Calculated properties

Sc2NiSi (space group P21/m)
functional: r²SCAN+rVV10
modulus of rigidity (G): 57 GPa
Young modulus: 144 GPa

BaCu2GeTe4(120) surface (space group Ama2, orthorhombic)
functional: r²SCAN+rVV10
surface formation energy: 0.47 J/m^2

Au31NaS16(02-21) surface (space group R-3m, rhombohedral)
functional: r2SCAN meta-GGA
surface formation energy: 0.50 J/m^2

Sr7Mg16NiP16 (space group Cm)
functional: GGA-PBEsol
volume: 22.5 Å³ per atom

Ni2Si (space group Pnma)
functional: r2SCAN meta-GGA
ΔH_f: -0.53 eV per atom
lab value: formation enthalpy = -132 kJ/mol

Au3Bi4La3(211) surface (space group I-43d, cubic)
functional: r2SCAN meta-GGA
surface formation energy: 0.83 J/m^2

NTi2Zr (space group P63/mmc, hexagonal)
functional: r2SCAN meta-GGA
volume: 15.0 Å³ per atom

S5Tl7 (space group C2/m, monoclinic)
functional: r2SCAN meta-GGA
ρ_calc: 7.46 g/cm^3
energy above the lowest-energy combination of other phases: 59 meV/atom
energy of cohesion: 2.76 eV per atom
D(E_F): 0.41 per eV per atom

Pt3S8Ta2 (space group Pbam, orthorhombic)
functional: r2SCAN meta-GGA
bulk modulus B_0: 34 GPa

CaCdO8W2 (space group I-4, tetragonal)
functional: r2SCAN meta-GGA
ΔH_f: -2.46 eV per atom

half-Heusler AuScSn (space group F-43m, cubic)
functional: r²SCANh
calculated minimum direct band gap: 1.82 eV
calculated SOC-corrected band gap: 0.39 eV
ρ_calc: 8.93 g/cm^3
energy above the lowest-energy combination of other phases: -186 meV/atom

B2Ir (space group C2/m, monoclinic)
functional: a learned potential, on a structure that the potential relaxed and DFT didn't
MLIP-relaxed volume (no DFT relaxation): 9.43 Å³ per atom
ΔE_f with both energy and relaxation from an ML potential instead of DFT: 0.177 eV per atom
MLIP energy above competing phases (MLIP-relaxed structure, no DFT relaxation): 318 meV/atom

O2Si (space group I-42d, tetragonal)
functional: r2SCAN meta-GGA
total magnetic moment per atom: 0.00 μB per atom

Tl24HgZn7Cl40 (space group I-4m2), (112) surface
functional: r2SCAN meta-GGA
surface formation energy: 0.16 J/m^2

γ-B, Ag on a lattice site
functional: the study of a defect (r²SCAN, against HSE06's band edges)
mid-gap defect formation energy in the most favourable chemical-potential limit: 4.78 eV

Bi3In5 (space group I4/mcm, tetragonal)
functional: r2SCAN meta-GGA
volume: 28.9 Å³ per atom

tetragonal Gd2Mo3O12, Cl interstitial defect
functional: r2SCAN meta-GGA
Cl binding energy (one added atom): -0.81 eV
ΔV on adding one Cl atom: -12.6 Å³
Δμ_tot of the cell upon incorporation of a single Cl atom: 1 μ_B

AuSc2(102) surface (space group Pnma, orthorhombic)
functional: GGA-PBEsol
electron work function: 3.02 eV

M'-HoO4Ta(010) surface
functional: RPBE
DFT (RPBE) adsorption energy for H*: 1.70 eV

K2Bi8Se13 (space group C2/m), neutral Se vacancy
functional: r²SCAN+rVV10
net moment change per monovacancy (ΔM_vac): 0.00 μ_B

A-site-ordered perovskite Cr4Cu3O12Y
functional: r²SCAN+U
volume: 9.6 Å³ per atom

CuMg3Sn3Zn2 (space group P3m1, trigonal)
functional: r2SCAN meta-GGA
total magnetic moment per atom: 0.00 μB per atom

AlCrO3(001) surface (space group P21/m, monoclinic)
functional: r2SCAN meta-GGA
surface formation energy: 0.48 J/m^2

Mn2Pd3 (space group I4/mmm, tetragonal)
functional: r2SCAN meta-GGA
volume: 14.8 Å³ per atom

NiSi4Ti4 (space group Pnma, orthorhombic)
functional: r2SCAN meta-GGA
volume: 14.0 Å³ per atom

O7SbSm3 (space group Cmcm, orthorhombic)
functional: HSE06 hybrid DFT
remark: 4f levels left out
calculated minimum direct band gap: 4.82 eV
calculated SOC-corrected band gap: 4.52 eV

Cu2ZnSnTe2Se2 (space group P1)
functional: r²SCAN+rVV10
total magnetic moment per atom: 0.00 μB per atom

CaO3Ti(01-12) surface (space group R-3, rhombohedral)
functional: r²SCAN+rVV10
ionisation energy: 5.72 eV

K2MgO4Si (space group Pca21, orthorhombic)
functional: r2SCAN meta-GGA
single-particle level of the hole polaron measured from the VBM: 2.17 eV
E_ST (hole): 0.85 eV

CsDyO2 (space group P63/mmc, hexagonal)
functional: r2SCAN meta-GGA
remark: 4f moments left out
total magnetic moment per atom: 0.00 μB per atom

Ba2CdTe3 (space group Pnma, orthorhombic)
functional: derived from HSE06, and from the study of doping limits (r²SCAN, against HSE06's band edges)
energy difference between the n-type and p-type doping limits: 2.12 eV

Ca3PbTi4O12 (space group Pm)
functional: HSE06 hybrid DFT
calculated minimum direct band gap: 3.06 eV